formula & symmetry & theory & convex hull distance ΔE$_{hull}$ [meV/atom] & density [g/cc] \\
\hline
orthorhombic VLi$_{5}$Cl$_{8}$ & Cmmm, #65 & r²SCAN+U & 0.0 & 2.29 \\